Relaxed structures from a DFT study of the reaction Ga-O-H* + SiMe3(NMe2) → Ga-O-SiMe3* + HNMe2 (next cycle's ligand exchange; following O-H* + GaMe3 → O-GaMe2* + CH4 and then O-GaMe2* + H2O → O-GaMe(OH)* + CH4 and then O-GaMe(OH)* + H2O → O-Ga(OH)2* + CH4; the grafted Ga is bonded to one O and one OH of the surface) on α-cristobalite SiO2(101) with 4.9 single silanols per nm²

They can include metastable forms, forms that only their symmetry keeps from distorting, and reference structures, such as a clean host or a free molecule. Many lattices were held, and may come from another functional. Learned potentials proposed many of the starting structures, and made any amorphous part.

A slab (5 C, 1 Ga, 32 H, 1 N, 66 O and 33 Si atoms), relaxed in r2SCAN+rVV10 with the first 40 atoms held:
138
Lattice="12.8567 0 0 -2.0524 12.6918 0 0 0 27.5" pbc="T T F"
H 7.08 2.814 6
H 3.353 5.987 6
H -0.375 9.16 6
H 8.755 12.333 6
H 1.73 0.184 6.474
H 10.859 3.357 6.474
H 7.132 6.53 6.474
H 3.405 9.703 6.474
O 5.86 1.102 7.332
O 2.133 4.275 7.332
O 11.262 7.448 7.332
O 7.535 10.621 7.332
Si 6.589 2.542 7.355
Si 2.862 5.715 7.355
Si -0.866 8.888 7.355
Si 8.264 12.061 7.355
Si 2.254 0.294 7.843
O 9.266 0.518 7.774
Si 11.383 3.467 7.843
O 5.539 3.691 7.774
Si 7.656 6.64 7.843
O 1.812 6.864 7.774
Si 3.929 9.813 7.843
O 10.942 10.037 7.774
O 0 2.816 7.898
O 9.129 5.989 7.898
O 5.402 9.162 7.898
O 1.675 12.335 7.898
Si 5.232 0.017 8.345
O 2.383 1.84 8.29
Si 1.505 3.19 8.345
O 11.512 5.013 8.29
Si 10.634 6.363 8.345
O 7.785 8.186 8.29
Si 6.907 9.536 8.345
O 4.058 11.358 8.29
O 7.806 2.577 8.414
O 4.078 5.75 8.414
O 0.351 8.923 8.414
O 9.48 12.096 8.414
Si 1.647 8.062 8.85
Si 9.108 1.721 8.851
O 10.41 2.676 8.869
Si 5.377 4.896 8.852
O 6.683 5.847 8.867
O 2.954 9.016 8.869
Si 10.781 11.238 8.852
O -0.773 12.195 8.867
O 5.227 0.667 9.83
O 1.559 3.841 9.815
O 10.65 6.99 9.836
O 6.941 10.132 9.845
O 1.417 7.453 10.328
O 10.585 10.665 10.348
O 8.935 1.145 10.355
O 5.177 4.34 10.354
O 0.137 2.122 11.187
O 1.815 11.612 11.208
Si 4.581 0.367 11.281
Si 0.903 3.551 11.252
O 9.215 5.332 11.276
Si 10.014 6.741 11.298
O 5.5 8.471 11.319
Si 6.314 9.867 11.303
O -0.148 4.728 11.593
O 5.302 11.094 11.629
O 3.549 1.522 11.729
O 9.015 7.954 11.669
Si 1.94 7.625 11.848
Si 9.455 1.362 11.876
Si 5.674 4.515 11.885
Si -1.731 10.852 11.866
O 3.406 6.972 12.02
O -0.27 10.2 12.04
O 10.923 0.746 12.114
O 7.142 3.871 12.076
O 2.101 9.181 12.234
Si 12.48 1.102 12.342
O 9.54 2.918 12.276
O 5.793 6.063 12.341
O -1.6 12.416 12.254
O 5.79 0.397 12.375
O 2.053 3.568 12.38
Si 8.669 4.279 12.385
O 11.187 6.711 12.413
Si 4.91 7.419 12.415
O 7.469 9.906 12.432
Si 1.275 10.574 12.351
Si 5.085 12.283 12.683
O 8.412 0.554 12.831
Si 3.362 2.709 12.824
O 4.642 3.705 12.824
Si -0.35 5.841 12.753
O 0.917 6.846 12.836
Si 8.828 9.092 12.814
O 10.082 10.105 12.846
O -0.15 1.823 13.793
O 1.511 11.233 13.78
O 8.767 4.916 13.875
O 5.059 8.044 13.897
H 0.758 1.778 14.131
H -0.48 4.128 14.169
O -0.601 5.089 14.178
H 9.645 5.144 14.204
O 4.739 11.582 14.162
O 3.102 2.116 14.302
O 8.704 8.463 14.298
H 7.981 7.845 14.449
H 4.367 8.55 14.376
H 3.442 5.257 14.466
H 5.312 10.864 14.469
Ga 2.859 11.317 14.982
H 3.2 2.83 15.072
H 5.378 4.102 15.301
H 1.922 5.215 15.371
H 4.15 0.69 15.463
C 3.01 5.193 15.47
O 3.479 9.676 15.491
O 4.72 0.092 15.976
H 3.334 6.084 16.027
N 3.448 3.952 16.13
H 2.881 9.195 16.07
C 4.913 3.942 16.278
H 0.769 2.226 16.473
H 0.32 3.942 16.507
H 5.245 2.974 16.658
H 5.265 4.735 16.953
C 0.794 3.138 17.077
Si 2.531 3.559 17.605
H 3.573 1.296 17.745
H 0.17 2.958 17.958
H 1.974 5.89 18.305
C 3.355 2.116 18.436
C 2.52 5.046 18.737
H 4.296 2.404 18.913
H 3.536 5.384 18.967
H 2.698 1.728 19.222
H 2.038 4.797 19.687

A slab (5 C, 1 Ga, 32 H, 1 N, 66 O and 33 Si atoms), relaxed in r2SCAN+rVV10 with the first 40 atoms held:
138
Lattice="12.8567 0 0 -2.0524 12.6918 0 0 0 27.5" pbc="T T F"
H 7.08 2.814 6
H 3.353 5.987 6
H -0.375 9.16 6
H 8.755 12.333 6
H 1.73 0.184 6.474
H 10.859 3.357 6.474
H 7.132 6.53 6.474
H 3.405 9.703 6.474
O 5.86 1.102 7.332
O 2.133 4.275 7.332
O 11.262 7.448 7.332
O 7.535 10.621 7.332
Si 6.589 2.542 7.355
Si 2.862 5.715 7.355
Si -0.866 8.888 7.355
Si 8.264 12.061 7.355
Si 2.254 0.294 7.843
O 9.266 0.518 7.774
Si 11.383 3.467 7.843
O 5.539 3.691 7.774
Si 7.656 6.64 7.843
O 1.812 6.864 7.774
Si 3.929 9.813 7.843
O 10.942 10.037 7.774
O 0 2.816 7.898
O 9.129 5.989 7.898
O 5.402 9.162 7.898
O 1.675 12.335 7.898
Si 5.232 0.017 8.345
O 2.383 1.84 8.29
Si 1.505 3.19 8.345
O 11.512 5.013 8.29
Si 10.634 6.363 8.345
O 7.785 8.186 8.29
Si 6.907 9.536 8.345
O 4.058 11.358 8.29
O 7.806 2.577 8.414
O 4.078 5.75 8.414
O 0.351 8.923 8.414
O 9.48 12.096 8.414
Si 1.646 8.062 8.847
Si 9.111 1.722 8.852
O 10.408 2.68 8.866
Si 5.375 4.894 8.857
O 6.681 5.846 8.865
O 2.954 9.014 8.868
Si 10.781 11.238 8.851
O -0.773 12.193 8.865
O 5.232 0.677 9.822
O 1.557 3.861 9.802
O 10.657 6.989 9.836
O 6.924 10.123 9.851
O 1.406 7.456 10.323
O 10.577 10.659 10.343
O 8.967 1.146 10.36
O 5.167 4.342 10.36
O 0.151 2.136 11.178
Si 0.911 3.568 11.241
O 1.827 11.625 11.204
Si 4.575 0.392 11.271
O 9.185 5.347 11.256
Si 10.008 6.743 11.291
Si 6.314 9.874 11.32
O 5.495 8.481 11.368
O -0.155 4.739 11.575
O 3.543 1.547 11.697
O 9.021 7.966 11.656
O 5.31 11.106 11.655
Si 1.93 7.635 11.84
Si 9.478 1.383 11.882
Si 5.647 4.499 11.899
Si -1.724 10.856 11.854
O 3.391 6.971 12.008
O -0.263 10.2 12.012
O 7.126 3.872 12.077
O 10.949 0.791 12.166
O 2.106 9.19 12.223
O -1.59 12.42 12.228
O 9.539 2.946 12.265
Si 1.278 10.584 12.338
O 5.795 0.429 12.356
Si 12.521 1.121 12.351
O 2.066 3.611 12.355
Si 8.65 4.294 12.369
O 5.767 6.05 12.364
O 11.166 6.69 12.423
Si 4.889 7.408 12.433
O 7.484 9.917 12.434
Si -0.351 5.84 12.743
Si 5.088 12.32 12.68
O 8.424 0.578 12.828
O 4.631 3.683 12.848
O 0.9 6.865 12.829
Si 8.841 9.099 12.807
O 10.094 10.112 12.844
Si 3.327 2.689 12.851
O -0.031 1.831 13.792
O 1.492 11.233 13.773
O 8.755 4.944 13.857
O 4.998 7.99 13.942
H 0.915 1.828 14.052
H -0.443 4.115 14.144
O -0.562 5.076 14.172
H 9.638 5.159 14.181
O 4.72 11.668 14.176
O 2.997 2.118 14.295
O 8.726 8.454 14.287
H 8.062 7.769 14.413
H 4.346 8.584 14.361
H 3.479 5.243 14.461
H 5.282 10.968 14.536
Ga 2.826 11.449 14.971
H 4.037 0.832 15.292
H 3.172 3.066 15.295
H 5.355 4.077 15.323
H 1.917 5.196 15.3
C 2.999 5.166 15.439
O 3.48 9.847 15.568
O 4.631 0.287 15.852
N 3.397 3.883 16.075
H 3.319 6.009 16.055
H 2.877 9.374 16.149
C 4.869 3.825 16.267
H 0.654 2.298 16.352
H 5.154 2.81 16.548
H 0.247 4.016 16.502
C 0.699 3.164 17.017
H 5.185 4.535 17.036
H 3.442 1.238 17.642
Si 2.433 3.503 17.58
H 0.073 2.941 17.887
H 1.977 5.859 18.253
C 3.223 2.027 18.37
C 2.515 5.007 18.676
H 4.161 2.283 18.871
H 3.543 5.318 18.88
H 2.546 1.617 19.127
H 2.051 4.777 19.641

A slab (5 C, 1 Ga, 32 H, 1 N, 66 O and 33 Si atoms), relaxed in r2SCAN+rVV10 with the first 40 atoms held:
138
Lattice="12.8567 0 0 -2.0524 12.6918 0 0 0 27.5" pbc="T T F"
H 7.08 2.814 6
H 3.353 5.987 6
H -0.375 9.16 6
H 8.755 12.333 6
H 1.73 0.184 6.474
H 10.859 3.357 6.474
H 7.132 6.53 6.474
H 3.405 9.703 6.474
O 5.86 1.102 7.332
O 2.133 4.275 7.332
O 11.262 7.448 7.332
O 7.535 10.621 7.332
Si 6.589 2.542 7.355
Si 2.862 5.715 7.355
Si -0.866 8.888 7.355
Si 8.264 12.061 7.355
Si 2.254 0.294 7.843
O 9.266 0.518 7.774
Si 11.383 3.467 7.843
O 5.539 3.691 7.774
Si 7.656 6.64 7.843
O 1.812 6.864 7.774
Si 3.929 9.813 7.843
O 10.942 10.037 7.774
O 0 2.816 7.898
O 9.129 5.989 7.898
O 5.402 9.162 7.898
O 1.675 12.335 7.898
Si 5.232 0.017 8.345
O 2.383 1.84 8.29
Si 1.505 3.19 8.345
O 11.512 5.013 8.29
Si 10.634 6.363 8.345
O 7.785 8.186 8.29
Si 6.907 9.536 8.345
O 4.058 11.358 8.29
O 7.806 2.577 8.414
O 4.078 5.75 8.414
O 0.351 8.923 8.414
O 9.48 12.096 8.414
Si 1.646 8.062 8.847
Si 9.111 1.722 8.851
O 10.409 2.68 8.866
Si 5.375 4.894 8.855
O 6.681 5.846 8.866
O 2.955 9.015 8.868
Si 10.781 11.238 8.851
O -0.773 12.193 8.866
O 5.235 0.678 9.821
O 1.557 3.859 9.803
O 10.657 6.984 9.839
O 6.923 10.122 9.851
O 1.409 7.455 10.324
O 10.579 10.661 10.344
O 8.965 1.146 10.36
O 5.164 4.34 10.356
O 0.15 2.131 11.175
Si 0.912 3.563 11.242
O 1.835 11.618 11.198
Si 4.579 0.387 11.269
O 9.186 5.345 11.267
Si 10.012 6.739 11.297
Si 6.315 9.871 11.321
O 5.501 8.476 11.371
O -0.152 4.735 11.58
O 3.541 1.537 11.694
O 9.027 7.964 11.662
O 5.309 11.1 11.66
Si 1.934 7.633 11.841
Si 9.478 1.381 11.881
Si 5.648 4.492 11.893
Si -1.72 10.856 11.855
O 3.396 6.968 12.01
O -0.257 10.201 12.011
O 7.126 3.861 12.066
O 10.948 0.785 12.158
O 2.11 9.187 12.225
O -1.588 12.419 12.233
Si 12.518 1.119 12.349
O 9.54 2.942 12.27
Si 1.284 10.582 12.335
O 5.796 0.427 12.355
O 2.066 3.598 12.358
Si 8.646 4.288 12.373
O 5.77 6.042 12.361
O 11.17 6.682 12.429
Si 4.894 7.401 12.434
O 7.488 9.917 12.432
Si -0.345 5.836 12.749
Si 5.089 12.318 12.681
O 8.426 0.574 12.827
Si 3.331 2.679 12.849
O 4.632 3.676 12.84
O 0.905 6.864 12.83
Si 8.845 9.1 12.809
O 10.101 10.109 12.846
O -0.047 1.834 13.79
O 1.502 11.237 13.768
O 8.728 4.93 13.866
O 5.008 7.977 13.945
H 0.894 1.83 14.063
H -0.453 4.108 14.139
O -0.541 5.073 14.18
H 9.602 5.172 14.193
O 4.723 11.674 14.18
O 3.016 2.11 14.296
O 8.723 8.462 14.292
H 3.415 5.24 14.411
H 8.016 7.823 14.43
H 4.36 8.579 14.362
H 5.285 10.977 14.546
Ga 2.83 11.443 14.974
H 5.368 4.137 15.223
H 4.032 0.818 15.315
H 3.222 3.062 15.276
H 1.884 5.136 15.299
C 2.971 5.154 15.405
O 3.491 9.838 15.556
O 4.621 0.268 15.875
N 3.444 3.898 16.044
H 3.271 6.018 16.001
H 2.896 9.362 16.142
C 4.921 3.909 16.192
H 0.932 1.984 16.425
H 0.324 3.65 16.418
H 5.256 2.921 16.51
H 5.232 4.667 16.917
C 0.854 2.902 17.014
Si 2.523 3.487 17.568
H 3.755 1.35 17.768
H 0.231 2.682 17.887
H 1.747 5.79 18.092
C 3.478 2.165 18.445
C 2.401 5.054 18.567
H 3.378 5.52 18.732
H 4.393 2.551 18.903
H 2.86 1.747 19.246
H 1.98 4.829 19.552

A slab (5 C, 1 Ga, 32 H, 1 N, 66 O and 33 Si atoms), relaxed in r2SCAN+rVV10 with the first 40 atoms held:
138
Lattice="12.8567 0 0 -2.0524 12.6918 0 0 0 27.5" pbc="T T F"
H 7.08 2.814 6
H 3.353 5.987 6
H -0.375 9.16 6
H 8.755 12.333 6
H 1.73 0.184 6.474
H 10.859 3.357 6.474
H 7.132 6.53 6.474
H 3.405 9.703 6.474
O 5.86 1.102 7.332
O 2.133 4.275 7.332
O 11.262 7.448 7.332
O 7.535 10.621 7.332
Si 6.589 2.542 7.355
Si 2.862 5.715 7.355
Si -0.866 8.888 7.355
Si 8.264 12.061 7.355
Si 2.254 0.294 7.843
O 9.266 0.518 7.774
Si 11.383 3.467 7.843
O 5.539 3.691 7.774
Si 7.656 6.64 7.843
O 1.812 6.864 7.774
Si 3.929 9.813 7.843
O 10.942 10.037 7.774
O 0 2.816 7.898
O 9.129 5.989 7.898
O 5.402 9.162 7.898
O 1.675 12.335 7.898
Si 5.232 0.017 8.345
O 2.383 1.84 8.29
Si 1.505 3.19 8.345
O 11.512 5.013 8.29
Si 10.634 6.363 8.345
O 7.785 8.186 8.29
Si 6.907 9.536 8.345
O 4.058 11.358 8.29
O 7.806 2.577 8.414
O 4.078 5.75 8.414
O 0.351 8.923 8.414
O 9.48 12.096 8.414
Si 9.109 1.721 8.848
Si 1.646 8.063 8.849
O 10.408 2.678 8.867
Si 5.376 4.894 8.86
O 6.683 5.846 8.866
O 2.955 9.014 8.867
Si 10.781 11.238 8.851
O -0.774 12.194 8.865
O 5.259 0.674 9.819
O 1.551 3.834 9.822
O 10.642 7.005 9.827
O 6.935 10.132 9.845
O 8.944 1.136 10.348
O 1.403 7.468 10.329
O 10.575 10.661 10.341
O 5.183 4.355 10.374
O 0.115 2.147 11.219
O 1.818 11.627 11.184
Si 4.584 0.381 11.254
Si 0.896 3.566 11.268
O 9.198 5.354 11.261
Si 9.997 6.767 11.284
O 5.51 8.463 11.325
Si 6.309 9.867 11.304
O 3.563 1.562 11.64
O -0.133 4.761 11.608
O 5.286 11.09 11.625
O 8.992 7.976 11.65
Si 1.921 7.655 11.849
Si 9.458 1.366 11.867
Si 5.657 4.519 11.916
Si -1.734 10.858 11.855
O 3.385 6.994 12.007
O -0.27 10.208 12.013
O 10.92 0.754 12.134
O 7.136 3.903 12.127
O 9.53 2.929 12.247
O 2.098 9.211 12.234
O -1.601 12.423 12.231
Si 1.267 10.603 12.339
O 5.785 0.419 12.362
Si 12.481 1.106 12.367
O 2.051 3.568 12.399
Si 8.679 4.299 12.377
O 5.748 6.065 12.393
O 11.171 6.748 12.392
Si 4.88 7.434 12.423
O 7.463 9.927 12.432
Si 5.077 12.291 12.666
O 8.401 0.568 12.815
Si 3.35 2.685 12.801
Si -0.371 5.882 12.756
O 0.895 6.887 12.84
Si 8.821 9.108 12.806
O 10.08 10.113 12.837
O 4.649 3.664 12.854
O -0.14 1.787 13.829
O 1.476 11.296 13.753
O 8.83 4.923 13.87
O 5.005 8.108 13.892
H 0.761 1.718 14.184
O 3.028 2.033 14.233
H 9.724 5.127 14.177
O -0.703 5.16 14.176
O 4.735 11.622 14.157
H -0.389 4.255 14.294
O 8.707 8.473 14.287
H 4.286 8.585 14.351
H 5.213 10.824 14.43
H 7.984 7.862 14.457
H 3.613 1.349 14.696
H 5.486 2.322 14.947
H 7.844 2.803 14.949
Ga 2.812 11.512 14.962
H 6.197 4.551 15.151
H 7.429 1.142 15.455
O 3.382 9.865 15.518
O 4.674 0.473 15.571
C 7.353 2.198 15.714
N 5.925 2.568 15.832
C 5.775 4.025 16.012
H 4.717 4.27 16.108
H 2.745 9.39 16.059
H 7.844 2.371 16.672
H 2.827 2.418 16.928
H 6.302 4.335 16.912
H 2.566 0.701 17.174
Si 5.015 1.285 17.175
H 4.735 12.197 17.23
C 3.176 1.548 17.498
H 3.204 11.532 17.764
C 3.842 12.422 17.826
H 2.979 1.755 18.552
C 5.643 2.459 18.583
H 6.728 2.613 18.633
H 5.166 3.444 18.599
H 4.169 12.522 18.863
H 5.363 1.966 19.521

A slab (5 C, 1 Ga, 32 H, 1 N, 66 O and 33 Si atoms), relaxed in r2SCAN+rVV10 with the first 40 atoms held:
138
Lattice="12.8567 0 0 -2.0524 12.6918 0 0 0 27.5" pbc="T T F"
H 7.08 2.814 6
H 3.353 5.987 6
H -0.375 9.16 6
H 8.755 12.333 6
H 1.73 0.184 6.474
H 10.859 3.357 6.474
H 7.132 6.53 6.474
H 3.405 9.703 6.474
O 5.86 1.102 7.332
O 2.133 4.275 7.332
O 11.262 7.448 7.332
O 7.535 10.621 7.332
Si 6.589 2.542 7.355
Si 2.862 5.715 7.355
Si -0.866 8.888 7.355
Si 8.264 12.061 7.355
Si 2.254 0.294 7.843
O 9.266 0.518 7.774
Si 11.383 3.467 7.843
O 5.539 3.691 7.774
Si 7.656 6.64 7.843
O 1.812 6.864 7.774
Si 3.929 9.813 7.843
O 10.942 10.037 7.774
O 0 2.816 7.898
O 9.129 5.989 7.898
O 5.402 9.162 7.898
O 1.675 12.335 7.898
Si 5.232 0.017 8.345
O 2.383 1.84 8.29
Si 1.505 3.19 8.345
O 11.512 5.013 8.29
Si 10.634 6.363 8.345
O 7.785 8.186 8.29
Si 6.907 9.536 8.345
O 4.058 11.358 8.29
O 7.806 2.577 8.414
O 4.078 5.75 8.414
O 0.351 8.923 8.414
O 9.48 12.096 8.414
Si 1.646 8.062 8.848
Si 10.78 11.238 8.85
Si 9.108 1.721 8.85
O 10.41 2.675 8.868
Si 5.378 4.895 8.857
O 6.683 5.847 8.865
O 2.953 9.015 8.868
O -0.774 12.194 8.866
O 5.257 0.671 9.822
O 1.549 3.82 9.83
O 10.651 7.008 9.823
O 6.929 10.142 9.844
O 1.406 7.457 10.325
O 10.575 10.659 10.341
O 8.934 1.141 10.353
O 5.185 4.35 10.367
Si 4.573 0.371 11.249
O 0.101 2.135 11.225
O 9.225 5.327 11.237
O 1.792 11.624 11.165
Si 0.889 3.551 11.273
Si 10.002 6.749 11.275
O 5.505 8.46 11.296
Si 6.309 9.861 11.304
O 3.555 1.553 11.645
O -0.134 4.75 11.617
O 8.983 7.946 11.641
O 5.284 11.078 11.653
Si 1.927 7.641 11.844
Si 9.442 1.359 11.877
Si 5.669 4.526 11.906
Si -1.747 10.849 11.859
O 3.392 6.988 12.009
O -0.281 10.204 12.028
O 10.902 0.734 12.134
O 7.148 3.91 12.105
O 2.095 9.202 12.216
O -1.614 12.413 12.244
O 9.531 2.917 12.268
Si 1.262 10.59 12.318
O 5.758 0.393 12.37
Si 12.46 1.094 12.369
O 2.037 3.544 12.414
Si 8.689 4.296 12.373
O 5.766 6.072 12.369
O 11.178 6.749 12.383
Si 4.892 7.436 12.409
O 7.465 9.903 12.43
Si 5.06 12.287 12.68
O 8.382 0.561 12.824
Si 3.364 2.693 12.788
O 4.641 3.685 12.831
Si -0.371 5.879 12.756
O 0.903 6.877 12.838
Si 8.818 9.075 12.801
O 10.067 10.096 12.832
O 1.506 11.282 13.734
O -0.17 1.774 13.834
O 8.86 4.969 13.841
O 5.034 8.126 13.861
H 0.73 1.716 14.187
O 3.05 2.049 14.24
H 9.763 5.078 14.172
O -0.712 5.168 14.18
O 4.692 11.623 14.178
H -0.392 4.267 14.311
O 8.719 8.423 14.274
H 8.197 7.62 14.377
H 4.317 8.555 14.371
H 5.245 10.893 14.498
H 3.626 1.393 14.684
H 6.635 3.899 14.907
Ga 2.828 11.346 14.954
H 6.203 2.29 15.55
H 4.252 3.56 15.533
H 5.247 5.829 15.528
O 3.441 9.72 15.499
C 6.251 3.357 15.786
O 4.593 0.178 15.855
N 4.944 3.819 16.228
H 2.892 9.283 16.158
C 4.914 5.261 16.414
H 6.979 3.491 16.594
H 3.9 5.579 16.669
H 1.686 0.76 16.762
H 2.601 2.256 17.041
H 5.57 5.535 17.247
Si 4.033 0.287 17.419
C 2.434 1.238 17.403
H 0.988 10.681 17.382
C 1.675 11.233 18.035
H 2.609 10.667 18.121
H 5.392 2.176 18.167
H 6.275 0.652 18.419
H 2.014 1.307 18.411
C 5.294 1.133 18.485
H 1.218 11.246 19.029
H 4.985 1.123 19.535

A slab (5 C, 1 Ga, 32 H, 1 N, 66 O and 33 Si atoms), relaxed in r2SCAN+rVV10 with the first 40 atoms held:
138
Lattice="12.8567 0 0 -2.0524 12.6918 0 0 0 27.5" pbc="T T F"
H 7.08 2.814 6
H 3.353 5.987 6
H -0.375 9.16 6
H 8.755 12.333 6
H 1.73 0.184 6.474
H 10.859 3.357 6.474
H 7.132 6.53 6.474
H 3.405 9.703 6.474
O 5.86 1.102 7.332
O 2.133 4.275 7.332
O 11.262 7.448 7.332
O 7.535 10.621 7.332
Si 6.589 2.542 7.355
Si 2.862 5.715 7.355
Si -0.866 8.888 7.355
Si 8.264 12.061 7.355
Si 2.254 0.294 7.843
O 9.266 0.518 7.774
Si 11.383 3.467 7.843
O 5.539 3.691 7.774
Si 7.656 6.64 7.843
O 1.812 6.864 7.774
Si 3.929 9.813 7.843
O 10.942 10.037 7.774
O 0 2.816 7.898
O 9.129 5.989 7.898
O 5.402 9.162 7.898
O 1.675 12.335 7.898
Si 5.232 0.017 8.345
O 2.383 1.84 8.29
Si 1.505 3.19 8.345
O 11.512 5.013 8.29
Si 10.634 6.363 8.345
O 7.785 8.186 8.29
Si 6.907 9.536 8.345
O 4.058 11.358 8.29
O 7.806 2.577 8.414
O 4.078 5.75 8.414
O 0.351 8.923 8.414
O 9.48 12.096 8.414
Si 9.109 1.721 8.849
Si 1.647 8.063 8.846
Si 10.779 11.238 8.85
O 10.409 2.677 8.866
Si 5.376 4.894 8.86
O 6.682 5.846 8.864
O 2.954 9.017 8.868
O -0.773 12.192 8.866
O 5.253 0.672 9.823
O 1.557 3.829 9.824
O 10.645 7.003 9.829
O 6.936 10.135 9.844
O 8.943 1.135 10.349
O 1.413 7.455 10.321
O 10.565 10.663 10.341
O 5.177 4.354 10.371
O 0.12 2.133 11.209
O 1.795 11.639 11.185
Si 4.58 0.386 11.26
Si 0.898 3.554 11.265
O 9.199 5.346 11.256
Si 9.996 6.755 11.283
O 5.501 8.472 11.319
Si 6.309 9.87 11.302
O -0.143 4.743 11.598
O 5.294 11.098 11.626
O 3.569 1.571 11.661
O 8.995 7.966 11.655
Si 1.933 7.645 11.838
Si 9.456 1.369 11.869
Si 5.66 4.527 11.912
Si -1.746 10.855 11.854
O 3.396 6.995 12.019
O -0.283 10.198 12.004
O 10.918 0.75 12.133
O 7.136 3.897 12.099
O 9.537 2.93 12.246
O 2.09 9.206 12.211
O -1.604 12.417 12.24
Si 1.254 10.593 12.319
O 5.775 0.4 12.37
Si 12.478 1.103 12.362
O 2.039 3.561 12.408
Si 8.671 4.293 12.375
O 5.769 6.075 12.37
O 11.171 6.733 12.394
Si 4.896 7.439 12.429
O 7.464 9.921 12.431
Si -0.367 5.867 12.741
Si 5.08 12.296 12.67
O 8.399 0.574 12.82
Si 3.358 2.706 12.811
O 0.9 6.872 12.819
Si 8.818 9.099 12.807
O 10.074 10.111 12.843
O 4.637 3.698 12.851
O -0.14 1.794 13.821
O 1.467 11.255 13.753
O 8.821 4.931 13.861
O 5.035 8.108 13.892
H 0.765 1.734 14.167
O 3.011 2.055 14.247
O -0.666 5.146 14.172
H 9.718 5.097 14.179
O 4.744 11.612 14.161
H -0.386 4.225 14.26
O 8.706 8.467 14.291
H 8.025 7.802 14.438
H 4.34 8.601 14.391
H 5.257 10.833 14.431
H -0.05 8.928 14.589
H 3.606 1.428 14.714
Ga 2.847 11.305 14.915
H 1.489 6.92 15.211
H -0.927 7.511 15.196
C -0.671 8.553 15.408
H 11.25 9.12 15.396
O 3.463 9.715 15.486
O 4.59 0.22 15.687
H 3.076 6.716 15.968
H 2.783 9.179 16.005
C 2.008 6.87 16.168
H 5.272 0.532 16.288
H 1.642 5.989 16.718
H 0.677 11.156 16.798
N 1.821 8.115 16.919
Si 0.162 8.722 17.058
C 0.252 10.513 17.576
H -0.762 10.881 17.765
H 3.652 7.974 17.947
H -0.739 6.671 18.133
C 2.583 8.076 18.168
C -0.768 7.743 18.352
H 11.036 8.042 18.374
H 0.826 10.671 18.493
H 2.443 9 18.733
H 2.287 7.231 18.807
H -0.362 7.892 19.357

A slab (5 C, 1 Ga, 32 H, 1 N, 66 O and 33 Si atoms), relaxed in r2SCAN+rVV10 with the first 40 atoms held:
138
Lattice="12.8567 0 0 -2.0524 12.6918 0 0 0 27.5" pbc="T T F"
H 7.08 2.814 6
H 3.353 5.987 6
H -0.375 9.16 6
H 8.755 12.333 6
H 1.73 0.184 6.474
H 10.859 3.357 6.474
H 7.132 6.53 6.474
H 3.405 9.703 6.474
O 5.86 1.102 7.332
O 2.133 4.275 7.332
O 11.262 7.448 7.332
O 7.535 10.621 7.332
Si 6.589 2.542 7.355
Si 2.862 5.715 7.355
Si -0.866 8.888 7.355
Si 8.264 12.061 7.355
Si 2.254 0.294 7.843
O 9.266 0.518 7.774
Si 11.383 3.467 7.843
O 5.539 3.691 7.774
Si 7.656 6.64 7.843
O 1.812 6.864 7.774
Si 3.929 9.813 7.843
O 10.942 10.037 7.774
O 0 2.816 7.898
O 9.129 5.989 7.898
O 5.402 9.162 7.898
O 1.675 12.335 7.898
Si 5.232 0.017 8.345
O 2.383 1.84 8.29
Si 1.505 3.19 8.345
O 11.512 5.013 8.29
Si 10.634 6.363 8.345
O 7.785 8.186 8.29
Si 6.907 9.536 8.345
O 4.058 11.358 8.29
O 7.806 2.577 8.414
O 4.078 5.75 8.414
O 0.351 8.923 8.414
O 9.48 12.096 8.414
Si 1.646 8.064 8.845
Si 10.779 11.238 8.85
Si 9.107 1.72 8.854
O 10.409 2.675 8.867
Si 5.377 4.897 8.864
O 6.685 5.845 8.864
O 2.955 9.014 8.869
O -0.774 12.193 8.865
O 5.251 0.669 9.824
O 1.546 3.82 9.828
O 10.65 7 9.827
O 6.964 10.133 9.842
O 1.392 7.46 10.318
O 10.564 10.659 10.339
O 8.931 1.145 10.36
O 5.18 4.393 10.39
O 0.097 2.123 11.218
O 9.223 5.306 11.237
O 1.769 11.63 11.151
Si 4.569 0.37 11.256
Si 0.881 3.541 11.266
Si 9.996 6.732 11.274
O 5.527 8.435 11.268
Si 6.321 9.843 11.287
O -0.159 4.732 11.597
O 8.972 7.925 11.639
O 5.288 11.059 11.588
O 3.571 1.563 11.664
Si 1.901 7.649 11.837
Si 9.419 1.349 11.893
Si 5.635 4.559 11.941
Si 11.088 10.848 11.859
O 3.37 7.006 12.003
O -0.304 10.201 12.031
O 7.119 3.957 12.14
O 10.89 0.75 12.153
O 2.06 9.208 12.22
O 9.477 2.904 12.306
Si 1.238 10.605 12.311
O -1.636 12.408 12.252
O 5.763 0.351 12.367
Si 12.452 1.097 12.376
O 2.024 3.547 12.407
Si 8.669 4.302 12.39
O 5.713 6.1 12.447
O 11.164 6.732 12.392
Si 4.86 7.478 12.405
O 7.451 9.877 12.441
Si -0.383 5.855 12.742
Si 5.058 12.228 12.659
O 8.37 0.516 12.824
Si 3.346 2.698 12.813
O 0.887 6.855 12.816
Si 8.809 9.051 12.801
O 10.045 10.088 12.827
O 4.617 3.7 12.854
O 1.48 11.313 13.717
O -0.156 1.784 13.835
O 8.869 5 13.848
O 4.928 8.339 13.784
O 4.718 11.454 14.112
H 0.747 1.708 14.181
O 3.001 2.048 14.247
O -0.707 5.135 14.167
H 9.779 5.055 14.174
H 5.116 10.568 14.218
H -0.386 4.231 14.283
H 8.377 7.485 14.33
O 8.721 8.383 14.269
H 4.186 8.478 14.403
H 3.63 1.454 14.719
H -0.084 8.942 14.784
Ga 2.835 11.349 14.914
H 1.014 7.625 15.212
H -0.389 11.578 15.205
H 11.015 10.575 15.356
O 4.677 0.32 15.597
C 0.213 8.267 15.59
O 3.207 9.751 15.651
H -0.643 7.618 15.835
C -1.137 11.203 15.91
H 2.359 9.474 16.088
H 5.344 0.61 16.225
H -1.699 12.062 16.291
N 0.699 9.03 16.743
Si -0.376 10.298 17.348
H 2.038 7.525 17.368
C 1.207 8.117 17.77
H 10.561 8.793 17.829
H 1.362 12.016 17.762
H 0.437 7.416 18.126
C 11.128 9.539 18.395
C 0.65 11.463 18.383
H 1.584 8.679 18.628
H 10.419 10.306 18.721
H 0.002 12.197 18.873
H 1.212 10.95 19.168
H -1.336 9.054 19.293
